Computed values

rev-vdW-DF2 predicts that GaAl(NH3)Se3 (space group P2_1) has a magnetic moment of 0.00 μ_B/atom. r2SCAN gives MnFe3As8 (space group P2/m) a magnetic moment of 0.00 μ_B/atom. r2SCAN+rVV10 predicts that RbLaSi2Te2O12 (space group P312) has a magnetic moment of 0.00 μ_B/atom. r2SCAN+U gives KCoO2 (space group P4/nmm) (remark: the magnetic order is undecided) a magnetic moment of 0.00 μ_B/atom.